We ran optB86b-vdW on Cs2La2AsS2 (R-3m) and found that its atomic volume is 37.8 Å³/atom.

We ran DFT-r2SCAN on ZnIn30MoO32 (P4mm) and found that its mass density is 5.90 g/cc, its energy relative to competing phases is 54 meV per atom and its crystal binding energy relative to isolated atoms is 4.16 eV/atom.

When kyanite (Al2SiO5) is calculated with G₀W₀@r2SCAN, the calculated E_g^G₀W₀ is 9.40 eV. Experimentally, it has a band gap of 9.4 eV (kyanite, 300 K, normal-incidence specular reflectance).

We ran r2SCAN+U+rVV10 on brannerite-type copper(II) metavanadate (C2/m) and found that its total magnetic moment per atom is 0.00 Bohr magnetons per atom.

When Ga15AlHfSn7O40 (P1) is calculated with r2SCANh, the calculated bandgap energy is 3.94 eV.

We ran DFT-HSE06 on Li6HgSi3Te2S8 (C2) and found that its calculated bandgap energy is 3.15 eV.

We ran PBEsol against the same mixture relaxed again on TmTi31C32 (C2/m) (compare: mixture) and found that its formation energy with respect to competing phases (PBEsol) is 24 meV per atom.

We ran DFT-r2SCAN on La4Ni15Br (R-3m) and found that its atomic volume is 15.9 Å³/atom.

We ran r2SCAN+rVV10 on a neutral platinum-site vacancy in RhPt2SnBi2 (P-3m1) (μ_Pt at the Pt-rich limit) and found that its energy of formation is 0.29 eV.

We ran DD-r2SCANH with spin-orbit coupling on orthorhombic LaYO3 (Pnma) and found that its lowest direct band-to-band transition energy minus band gap in DD-r2SCANH is 0.02 eV.

When a neutral germanium-site vacancy in Li4GeSiO6 (Pmn2_1) is calculated with DFT-r2SCAN, the change in net magnetic moment per vacancy is 2 μB.

When U5Ge3 (I4/mcm) is calculated with DFT-r2SCAN, the enthalpy of formation is -0.27 eV/atom. Experiment gives U5Ge3 (P63/mcm) a formation enthalpy of -56.2 kcal/mol (298 K).